Formula  Case  Theory  Remark  Result
freestanding (010)-oriented HfO$_2$ thin film 6 cation layers thick, cut from the ferroelectric orthorhombic Pca2_1 phase  polarization along c, NH$_3$ adsorbed on both sides, 1 per side per 26 Å² surface cell  r²SCAN+rVV10  not checked against measurements  mean bond length in cation layer 1 (counted from the surface, mean of both faces) 2.104 Å; mean bond length in cation layer 2 (counted from the surface, mean of both faces) 2.131 Å; mean bond length in cation layer 3 (counted from the surface, mean of both faces) 2.135 Å
Pbcn ZrO$_2$ (110) slab in vacuum (4 cation layers)  3 adsorbed H$_2$O per face per 39 Å² surface unit cell, indices based on a 5.0 × 5.6 × 5.2 Å unit cell  r²SCAN+rVV10  not checked against measurements; the Pbcn crystal isn't quite a minimum; it may have no barrier to the lower form; only metastable  mean bond length in cation layer 1 (counted from the surface, mean of both faces) 2.115 Å; mean bond length in cation layer 2 (counted from the surface, mean of both faces) 2.129 Å
isolated slab with 16 metal-atom layers built from bulk P21/c Hf$_{0.5}$Zr$_{0.5}$O$_2$ in the ($\bar{1}$01) orientation  alternating Hf and Zr planes, bare surfaces  r²SCAN+rVV10  not checked against measurements  mean bond length in cation layer 1 (counted from the surface, mean of both faces) 2.064 Å; mean bond length in cation layer 2 (counted from the surface, mean of both faces) 2.131 Å; mean bond length in cation layer 3 (counted from the surface, mean of both faces) 2.139 Å; mean bond length in cation layer 4 (counted from the surface, mean of both faces) 2.135 Å; mean bond length in cation layer 5 (counted from the surface, mean of both faces) 2.135 Å; mean bond length in cation layer 6 (counted from the surface, mean of both faces) 2.135 Å